First-principles data

## clean Ru(0001), reaction OctPO3H2 → C8H18O3P* + H* (by C-H scission; OctPO3H2 = octylphosphonic acid), 1.57 nm² periodic slab, gas held at 10 Pa
transition-state theory on rev-vdW-DF2//r²SCAN+rVV10 results
remark: this method missed its lab check on sticking probabilities; crowded by its periodic images; with estimated vibrations
log10 of the rate constant from the adsorbed state in s⁻¹ at 250 °C: 6.5

## a-SiO2 (4.1 OH/nm²), reaction O-H* + HfCp(NMe2)3 → O-Hf(C5H5)(NMe2)2* + HNMe2 (HfCp(NMe2)3 = (cyclopentadienyl)tris(dimethylamido)hafnium) at a full inhibitor layer of butyltrihydroxysilane (bound by Si(nBu)(OH)3 + H* → SiC4H11O2* + H2O; 2.8 per nm²), less one molecule per cell,, 1.45 nm² periodic slab, gas held at 10 Pa
transition-state theory on rev-vdW-DF2//r²SCAN+rVV10 results
remark: not checked against measurements; one patch of a glass that a learned potential made; the slab has a lower form; with estimated vibrations
log10 of the rate constant from the adsorbed state in s⁻¹ at 250 °C: 11.7

## a-Al2O3 (7.2 OH/nm²), reaction imidazole → N2C3H3* + H* (by N-H scission), 1.11 nm² periodic slab, gas held at 10 Pa
transition-state theory on optB88-vdW//r²SCAN+rVV10 results
remark: r2SCAN+rVV10 missed its lab check on sticking probabilities; one patch of a glass that a learned potential made; the slab has a lower form; with estimated vibrations
log10 of the rate constant from the adsorbed state in s⁻¹ at 250 °C: -5.5

## a-HfO2 (6.7 OH/nm²), reaction O-[C6H11]* + Ru(EtCp)2 → O-Ru(EtCp)* + [C6H11]EtCp (Ru(EtCp)2 = bis(ethylcyclopentadienyl)ruthenium) at a full inhibitor layer of 3-hexyne (bound by hexyne + H* → C6H11*; 2.5 per nm²), 1.19 nm² periodic slab, gas held at 10 Pa
transition-state theory on HSE06-D3(BJ)//r²SCAN+rVV10 results
remark: not checked against measurements; an unconfirmed saddle; one patch of a glass that a learned potential made; with estimated vibrations
log10 of the rate constant from the adsorbed state in s⁻¹ at 250 °C: -26.0

## amorphous WO3 with 4.1 OH/nm² (model of the native oxide on W), reaction [C2H3O2]* + HfCl4 → Cl* + [C2H3O2]HfCl3 at a full inhibitor layer of acetic acid (bound by AcOH + OH* → C2H3O2* + H2O; 3.4 per nm²), less one molecule per cell,, 1.46 nm² periodic slab, gas held at 10 Pa
transition-state theory on optB88-vdW//r²SCAN+rVV10 results
remark: not checked against measurements; a structure isn't fully relaxed; from a constrained structure, not a true saddle; one patch of a glass that a learned potential made; with estimated vibrations
log10 of the rate constant from the adsorbed state in s⁻¹ at 250 °C: 0.9

## bare W(110), reaction [C5H7O2]* + HfCp(OMe)3 → OMe* + [C5H7O2]Hf(C5H5)(OMe)2* (HfCp(OMe)3 = (cyclopentadienyl)trimethoxohafnium) at a full inhibitor layer of acetylacetone (enol) (bound by Hacac → C5H7O2* + ½ H2; 2.7 per nm²), 1.48 nm² cell, gas at 10 Pa
transition-state theory on rev-vdW-DF2//r²SCAN+rVV10 results
remark: not checked against measurements; with estimated vibrations
log10 of the rate constant from the adsorbed state in s⁻¹ at 250 °C: -14.3

## amorphous Si3N4 with 4.3 NH2 and 4.3 NH per 100 Å² of surface, reaction N-H* + Ge2H6 → N-GeH2(GeH3)* + H2, 1.16 nm² periodic slab, gas held at 10 Pa
transition-state theory on rev-vdW-DF2//r²SCAN+rVV10 results
remark: this method missed its lab check on sticking probabilities; its edge-sharing tetrahedra may be unusually reactive; one patch of a glass that a learned potential made; the slab has a lower form; with estimated vibrations
log10 of the rate constant from the adsorbed state in s⁻¹ at 250 °C: -3.5

## bare (100) face of TiN, reaction MoCp2H2 → C10H11Mo* + H* (by C-H scission, with the H going to the surface's N; MoCp2H2 = bis(cyclopentadienyl)dihydridomolybdenum), 1.16 nm² periodic slab, gas held at 10 Pa
transition-state theory on optB88-vdW//r²SCAN+rVV10 results
remark: r2SCAN+rVV10 missed its lab check on sticking probabilities; a higher saddle may lie on the way; crowded by its periodic images; the adsorbed molecule has a nearly broken bond; with estimated vibrations
log10 of the rate constant from the adsorbed state in s⁻¹ at 250 °C: 1.0